With DFT-HSE06, we obtain for orthorhombic Hf<sub>3</sub>Ti<sub>2</sub>W (Cmmm, no. 65) a DOS within ~0.4 eV of E<sub>F</sub> of 0.890 states/eV per atom.

Calculations on the neutral Zn vacancy (next to 1 S and 3 Se) in rhombohedral Cd<sub>5</sub>Zn<sub>2</sub>S<sub>6</sub>Se (R3m, no. 160) (42-site supercell, all Δμ = 0 relative to the elemental phases) with MACE-MPA-0 (machine-learned potential) yield a ΔE<sub>f</sub> of 3.03 eV.

With DFT (LDA), we obtain for tetragonal VMn<sub>2</sub>Zn (P4/mmm, no. 123) (remark: doubtful) a DOS within ~0.2 eV of E<sub>F</sub> of 0.500 states/eV per atom, a mean Fermi speed of 2.282 10⁵ m/s, a spin polarization near the Fermi level of -53.29 % and a largest on-site spin moment of 1.696 μ_B.

Calculations on Mn substituting for Cr in Na3CrH6 (R-3) (1 in 7) with optPBE-vdW (remark: doubtful: it includes the strain energy of another functional's geometry) yield a substitution energy E<sub>sub</sub> of 0.30 eV.

Calculations on the (10-11) surface of 4H-Ag (P63/mmc) (9.0 Å film) with SCC-DFTB (tight binding) yield a calculated bandgap energy of 0.00 eV. In experiments on bulk Ag (phase not stated), the band gap is 0 eV (a metal, no gap).

With DFT-PBEsol, we obtain for the (10-10) surface of Ti6PtGe2 (P-62m) (12.4 Å film) a WF of 4.14 eV.

With PET-OMat-S (machine-learned potential), we obtain for rhombohedral V<sub>3</sub>Ru<sub>4</sub>Zn (R-3m, no. 166) a G<sub>VRH</sub> of 98.04 GPa, a Young's modulus (Voigt–Reuss–Hill average) of 256.8 GPa, an elastic constant C<sub>11</sub> of 366.6 GPa, an elastic constant C<sub>12</sub> of 160.6 GPa, an elastic constant C<sub>13</sub> of 149.9 GPa and an elastic constant C<sub>33</sub> of 369.7 GPa.

With r2SCAN+rVV10, we obtain for the neutral Co vacancy (next to 4 Al, 4 Co and 4 W) in tetragonal TiWCo<sub>3</sub>Al<sub>3</sub> (P-4m2, no. 115) (supercell of 32 atoms) a DOS within ~0.4 eV of E<sub>F</sub> of 0.591 states/eV per atom, a spin polarization near the Fermi level of -17.51 %, a total spin magnetic moment of the cell of 22.24 μ_B and a largest on-site spin moment of 1.825 μ_B.

Calculations on neutral antisite Ga on the P sublattice (next to 4 In) in orthorhombic In<sub>2</sub>GaP<sub>3</sub> (Pmn2<sub>1</sub>, no. 31) (supercell of 24 atoms) with DFT-r2SCAN yield an average nearest-neighbor outward relaxation at the defect site of 0.050 angstrom and a maximum host-atom displacement of 0.113 angstrom.

Calculations on the neutral Ge vacancy (next to 4 Ni, 1 Pd and 4 Rh) in tetragonal RhPdNi<sub>2</sub>Ge<sub>2</sub> (P4mm, no. 99) (24-site supercell, all Δμ = 0 relative to the elemental phases) with DFT (LDA) (remark: doubtful: it includes the strain energy of another functional's geometry) yield a ΔE<sub>f</sub> of 4.24 eV.

With r2SCAN+D3(BJ)-ATM, we obtain for the (110) facet of tetragonal CaLaYAg (P4mm, no. 99) (film thickness 5.1 Å) a γ<sub>surf</sub> of 0.79 J m⁻².

Calculations on monoclinic Ag<sub>2</sub>Au<sub>3</sub>Sn (C2, no. 5) with mTASK yield a DOS within ~0.4 eV of E<sub>F</sub> of 0.263 states/eV per atom.

With vdW-DF2, we obtain for matlockite-type BaHCl a K<sub>0</sub> of 34 GPa.

With BEEF-vdW, we obtain for W substituting for Zr in rhombohedral Ca<sub>4</sub>Zr<sub>3</sub>TaN<sub>8</sub> (R-3m, no. 166) (substituted fraction x = 1/6) (remark: doubtful: it includes the strain energy of another functional's geometry) a substitution energy E<sub>sub</sub> of 3.67 eV.

With DFT-r2SCAN, we obtain for the (100) facet of tetragonal BaZnIn<sub>3</sub> (I4mm, no. 107) (film thickness 4.7 Å) an average nearest-neighbor distance ⟨d<sub>NN</sub>⟩ of 2.908 angstrom, a separation of the film's two opposite outermost atomic planes of 2.693 angstrom and a minimum distance between any two atoms of 2.727 angstrom.

Calculations on hexagonal Ta<sub>2</sub>AgAl<sub>3</sub> (P6<sub>3</sub>/mmc, no. 194) with r2SCAN+SOC (remark: doubtful: it includes the strain energy of another functional's geometry) yield a formation energy of -0.28 eV atom⁻¹.

Calculations on monoclinic IrCu<sub>2</sub>In<sub>3</sub> (C2/m, no. 12) with DFT-HSE06 yield a calculated bandgap energy of 0.00 eV.

Calculations on the (11-20) facet of trigonal AgCuAl<sub>4</sub> (P3m1, no. 156) (film thickness 8.5 Å) with DFT-HSE06 yield a WF of 3.98 eV.

With DFT-HSE06, we obtain for Pt substituting for Cu in tetragonal Mg<sub>2</sub>CuGaS<sub>4</sub> (I-42m, no. 121) (substituted fraction x = 1/5) (remark: doubtful) a calculated maximum bandgap in the neighbourhood of the Fermi energy of 1.605 eV.

With DFT-HSE06, we obtain for the (110) facet of monoclinic Hg<sub>2</sub>As<sub>3</sub>Br (C2/c, no. 15) (film thickness 12.1 Å) a conduction band minimum below the vacuum level of 4.34 eV.

With vdW-DF2, we obtain for Re substituting for Ta (site 2 of 2) in orthorhombic Ta<sub>3</sub>N<sub>5</sub> (Cmcm, no. 63) (substituted fraction x = 1/18) a calculated maximum bandgap in the neighbourhood of the Fermi energy of 0.792 eV and a calculated gap between the highest occupied and lowest unoccupied levels of 0.022 eV.

With HSE12s, we obtain for a sheet of Hf2VS3Se3 (Cm) (2 layers) a largest on-site spin moment of 1.847 μ_B.

With DFT-r2SCAN, we obtain for the neutral As vacancy in trigonal Na<sub>2</sub>ThAs<sub>2</sub> (P-3m1, no. 164) (supercell of 45 atoms) (remark: doubtful) a total spin magnetic moment of the cell of 0.499 μ_B and a largest on-site spin moment of 0.032 μ_B.

Calculations on neutral antisite Sb on the As sublattice (site 1 of 2) in orthorhombic In<sub>3</sub>PAsSb (Pmm2, no. 25) (24-site supercell, all Δμ = 0 relative to the elemental phases) with PET-OMat-S (machine-learned potential) yield a ΔE<sub>f</sub> of 0.34 eV.

With PET-MAD-S 1.6 (machine-learned potential), we obtain for the (100) facet of tetragonal TaPd<sub>8</sub> (I4/mmm, no. 139) (film thickness 12.4 Å) a γ<sub>surf</sub> of 1.90 J m⁻².

Calculations on RbNbOBr4 (C2) with r2SCAN+D3(BJ) yield an a of 13.17 angstrom, a b of 4.047 angstrom and a unit cell dimension c of 7.856 angstrom.

Calculations on Au2SnSb (R-3m) with DFT-PBEsol yield a lowest optical phonon frequency at Γ (imaginary shown as negative) of 79.98 1/cm.

Calculations on the (100) surface of Mg3Ge2 (P43212) (10.6 Å film) with DFT (LDA) yield a DOS within ~0.2 eV of E<sub>F</sub> of 0.317 states/eV per atom.

Calculations on rhombohedral Co<sub>2</sub>Pd<sub>2</sub>Ni<sub>3</sub> (R3m, no. 160) with EAM (force field) yield a K<sub>0</sub> of 162 GPa.

Calculations on orthorhombic Hf<sub>5</sub>ZrC<sub>3</sub>N<sub>3</sub> (Amm2, no. 38) with DFT (LDA) yield a DOS within ~0.4 eV of E<sub>F</sub> of 0.225 states/eV per atom.

Calculations on Pt substituting for Ag in AgCN4H4 (P-1) (1 in 4) with rVV10 (remark: doubtful: the cell isn't fully relaxed) yield a substitution energy E<sub>sub</sub> of 1.32 eV.

Calculations on the (11-20) facet of trigonal CsMnInCl<sub>6</sub> (P312, no. 149) (film thickness 13.1 Å) with DFT-r2SCAN yield a γ<sub>surf</sub> of 0.17 J m⁻².